Calculated properties

We ran r²SCAN on Na6CoSe4 (#186) and found that its largest atomic spin magnetic moment is 2.419 Bohr magnetons.
We ran r2SCAN+D3(BJ)-ATM on PdSe6I2 (#2) and found that its effective mass of electrons is 0.62 mₑ.
When a neutral Mg vacancy (site 2 of 3) in Mg3CdZn2S6 (Cm) (36-atom cell, from the pure elements) is calculated with r2SCAN+D3(BJ)-ATM, the ΔE_f is 6.52 eV.
We ran r²SCAN on Zr8CN2 (#12) and found that its lattice parameter a is 10.39 Å, its b-axis length is 7.698 Å, its c-axis lattice parameter is 4.952 Å, its theoretical density is 6.457 g/cm^3, its average nearest-neighbor distance ⟨d_NN⟩ is 2.229 Å and its ∠(a, c) of the conventional cell is 90.75 degrees.
When Hf_Ti in TiW7 (#123) (1 out of 4) is calculated with PET-OMat-S (machine-learned potential), the ΔE_sub is 0.56 eV.
When a (110) surface slab of SrCa4Mg (thickness: approx. 8 Å, indexing: ordered cell, substitution: Cd for outermost Ca) is calculated with rMS-RPBEl, the density of states within about 0.2 eV of the Fermi energy is 0.817 states/eV per atom.
We ran r²SCAN on U3Fe2PtGa3 (#143) (remark: doubtful) and found that its density of states within about 0.4 eV of the Fermi energy is 1.105 states/eV per atom, its spin polarisation near the Fermi level is 46.92 % and its largest atomic spin magnetic moment is 2.091 Bohr magnetons.
When CuSn2 (111) (#225) (thickness t = 18.5 Å) is calculated with HSEsol, the WF is 4.31 eV.
When a (100) surface slab of SrCuZnGe2 (thickness: approx. 9 Å, indexing: ordered cell, substitution: Cd for outermost Zn) is calculated with HSE, the theoretical E_gap is 0.00 eV.
When Pt_Co in MgLaCoAl2 (#123) (1 out of 8) is calculated with BEEF-vdW (remark: doubtful: it includes the strain energy of another functional's geometry), the ΔE_sub is -0.85 eV.
We ran MACE-MPA-0 (machine-learned potential) on RhCu2Al3 (#123) (remark: without LO-TO splitting) and found that its maximum zone-center phonon frequency (no LO-TO splitting) is 331 cm-1.
When Se_Au⁰ in LiLa2AuO2Se2 (#115) (supercell of 32 atoms) is calculated with HSE, the net magnetic moment of the simulation cell (spin only) is 1 Bohr magnetons and the largest atomic spin magnetic moment is 0.263 Bohr magnetons.
When Sr2NiCuP2 (11-20) (#187) (thickness t = 9.9 Å) is calculated with AM05 (remark: doubtful: it includes the strain energy of another functional's geometry), the surface energy γ is 1.16 J m⁻².
When Tl11HgNb4S16 (#119) is calculated with GGA-PBEsol, the largest atomic spin magnetic moment is 0.281 Bohr magnetons.
When the (11-20) surface of NiSn (P63/mmc) (13.7 Å film) is calculated with HSE, the density of states within about 0.2 eV of the Fermi energy is 0.417 states/eV per atom.
When the (001) surface of YZr4N4 (I4/m) (4.5 Å film) is calculated with mBEEF (remark: doubtful: it includes the strain energy of another functional's geometry), the surface energy γ is 1.32 J m⁻².